one Rh atom adsorbed on (2×1)-O/W(110) with 1/2 ML O at 3-fold hollow sites by transition-state theory on r2SCAN+rVV10 (remark: this method missed its lab check on barriers; the adatom is metastable, as it's lower once it enters or rearranges the surface; the prefactor is assumed, and may be tenfold off) → single-path hopping rate in the second most favorable direction at 25 °C 1.5e-17 s⁻¹, single-path hopping rate in the second most favorable direction at 100 °C 1.2e-11 s⁻¹, single-path hopping rate in the second most favorable direction at 250 °C 5.8e-05 s⁻¹, single-path hopping rate in the second most favorable direction at 400 °C 0.30 s⁻¹